DFT results

| formula | method | remark | reaction energy (each species adsorbed separately) [eV] |
|---|---|---|---|
| conversion of adsorbed CHCHCHCH(C)O and adsorbed oxygen into adsorbed CHCCHCH(C)O and adsorbed OH on Mo(111) | optB88-vdW//rev-vdW-DF2 | not checked against measurements | 0.70 |
| elementary step SiHSiH* → 2SiH* on the Ru(10-11) surface | optB88-vdW//rev-vdW-DF2 | not checked against measurements; an adsorbate has partly split | -0.07 |